Calculated properties

We ran r2SCAN+D4 on NO2 (P31) and found that its magnetic moment is 0.00 μB/atom. When Ti3B2C2 (R-3m, #166) is calculated with r2SCAN+rVV10, the magnetic moment is 0.00 μB/atom. We ran DFT (r2SCAN) on CsNaV2O6 (P-1, #2) and found that its magnetic moment is 0.00 μB/atom. We ran DFT (PBE) on ScZrRu2Ge2 (P-62m, #189) and found that its magnetic moment is 0.00 μB/atom. We ran DFT (r2SCAN) on La3YN4 (R-3m) and found that its magnetic moment is 0.00 μB/atom. We ran r2SCAN+U on LiCaVO4 (I-4) and found that its magnetic moment is 0.00 μB/atom. When Na3MnF6 (P2_1/c, #14) is calculated with r2SCAN+U (remark: the magnetic order is undecided), the magnetic moment is 0.40 μB/atom. When PtTeSe (P3m1, #156) is calculated with r2SCAN+D3, the magnetic moment is 0.00 μB/atom.